Calculated properties

Calculations on tetragonal In6Ir in #123 (-2% biaxial strain in the (001) plane) with r2SCAN (remark: doubtful) yield an elastic strain energy of 3.799 meV per atom.
With r2SCAN, we obtain for T-yttrium niobate (+2.4% biaxial strain in the (001) plane, other dimensions held) an elastic strain energy of 16.11 meV per atom and a half-trace of the in-plane stress tensor (compression negative) of 8.135 GPa.
With PBEsol+D3(BJ), we obtain for tetragonal BaO2 in I4/mmm (+0.75% uniaxial strain along [110]) an elastic strain energy of 0.353 meV per atom and a uniaxial stress (+ tensile, − compressive) of 1.123 GPa.
With PBEsol, we obtain for tetragonal zinc cyanamide (ZnCN2) in #122 (-1% uniaxial strain along [110]) an elastic strain energy of 0.222 meV per atom and a uniaxial stress (+ tensile, − compressive) of -0.543 GPa.
With PET-OMAD-S (machine-learned potential), we obtain for tetragonal zircon BiVO4 in I41/amd (+2.25% biaxial strain in the (001) plane, other dimensions held) an elastic strain energy of 9.620 meV per atom and a half-trace of the in-plane stress tensor (compression negative) of 4.441 GPa.
With LAK, we obtain for tetragonal PdO in P42/mmc (+2% uniaxial strain along [001]) an elastic strain energy of 2.862 meV per atom and a uniaxial stress (+ tensile, − compressive) of 3.557 GPa.
With PET-OMat-S (machine-learned potential), we obtain for marcasite iron disulphide (+0.75% biaxial strain in the (001) plane) an elastic strain energy of 1.551 meV per atom and a half-trace of the in-plane stress tensor (compression negative) of 2.391 GPa.
Calculations on scheelite-type CaMoO4 in I41/a (-1% biaxial strain in the (001) plane) with LDA yield an elastic strain energy of 1.611 meV per atom and a half-trace of the in-plane stress tensor (compression negative) of -2.155 GPa.
With LDA, we obtain for tetragonal AlIr2ZrY in #119 (+2.4% uniaxial strain along [001]) (remark: doubtful) an elastic strain energy of 5.191 meV per atom.
Calculations on γ-tellurium dioxide (-1.2% uniaxial strain along [100]) with MS0 yield an elastic strain energy of 0.502 meV per atom and a uniaxial stress (+ tensile, − compressive) of -0.627 GPa.
Calculations on w-BN in P63mc (-1.2% uniaxial strain along [1-100]) with r2SCAN yield an elastic strain energy of 2.733 meV per atom and a uniaxial stress (+ tensile, − compressive) of -11.79 GPa.
With optB88-vdW, we obtain for half-Heusler titanium cobalt antimonide in #216 (-2% uniaxial strain along [110]) an elastic strain energy of 3.901 meV per atom and a uniaxial stress (+ tensile, − compressive) of -3.636 GPa.
Calculations on orthorhombic scandium(III) selenide (Sc2Se3) in #71 (+1% uniaxial strain along [010]) with LAK yield an elastic strain energy of 0.859 meV per atom and a uniaxial stress (+ tensile, − compressive) of 1.210 GPa.
With PET-OMAD-S (machine-learned potential), we obtain for tetragonal Ga2AgZr in #123 (+3% biaxial strain in the (001) plane, other dimensions held) an elastic strain energy of 20.30 meV per atom and a half-trace of the in-plane stress tensor (compression negative) of 5.873 GPa.
With r2SCAN+D3(BJ)-ATM, we obtain for monoclinic ZnN6 in #14 (+1% biaxial strain in the (001) plane) an elastic strain energy of 0.356 meV per atom and a half-trace of the in-plane stress tensor (compression negative) of 0.429 GPa.
With r2SCAN, we obtain for trigonal GaScYN3 in #156 (+1.5% uniaxial strain along [1-100]) an elastic strain energy of 1.262 meV per atom and a uniaxial stress (+ tensile, − compressive) of 2.240 GPa.
With PBEsol, we obtain for orthorhombic LiSb3O4Cl2 in #38 (+1% biaxial strain in the (100) plane) an elastic strain energy of 1.361 meV per atom and a half-trace of the in-plane stress tensor (compression negative) of 1.309 GPa.
Calculations on trigonal Zn3Cd3S2Se4 in #156 (+0.8% uniaxial strain along [1-100]) with PBEsol yield an elastic strain energy of 0.270 meV per atom and a uniaxial stress (+ tensile, − compressive) of 0.452 GPa.
With LDA, we obtain for tetragonal AlBN2 in #115 (-1% biaxial strain in the (001) plane) an elastic strain energy of 2.739 meV per atom and a half-trace of the in-plane stress tensor (compression negative) of -5.534 GPa.
With r2SCAN+D4, we obtain for hexagonal GaInO3 (-0.75% uniaxial strain along [11-20]) an elastic strain energy of 0.395 meV per atom and a uniaxial stress (+ tensile, − compressive) of -1.480 GPa.
With PET-OMAD-S (machine-learned potential), we obtain for white tin (tin) (-2% biaxial strain in the (110) plane) an elastic strain energy of 5.936 meV per atom and a half-trace of the in-plane stress tensor (compression negative) of -1.835 GPa.
With r2SCAN, we obtain for monoclinic Ga2In2S5Se in #5 (-3% uniaxial strain along [100]) an elastic strain energy of 5.373 meV per atom and a uniaxial stress (+ tensile, − compressive) of -2.846 GPa.
Calculations on α-lithia (+2.4% biaxial strain in the (110) plane) with PET-MAD-S 1.6+D3(BJ) (machine-learned potential) yield an elastic strain energy of 6.060 meV per atom and a half-trace of the in-plane stress tensor (compression negative) of 5.022 GPa.
Calculations on tetragonal CuSrTeF in #129 (+2.4% uniaxial strain along [100], other dimensions held) with r2SCAN yield an elastic strain energy of 4.088 meV per atom and a uniaxial stress (+ tensile, − compressive) of 2.575 GPa.